Computed values

- short-circuited capacitor of tetragonal P4mm PbZr₀.₅Ti₀.₅O₃(001) with TiN(001) electrodes, 17 cation planes thick, ending in PbO, ordered alloy, rock-salt TiN strained to fit the film, abrupt single-domain model, planes counted from the interface that the polarization points away from: r2SCAN+rVV10 (remark: not checked against measurements; the electrode is strained by up to 5.5%) layer-averaged cation Bader charge (cation layer 13) 1.40 e, layer-averaged cation Bader charge (cation layer 14) 2.45 e, layer-averaged cation Bader charge (cation layer 15) 1.39 e, layer-averaged cation Bader charge (cation layer 16) 2.45 e, layer-averaged cation Bader charge (cation layer 17) 0.77 e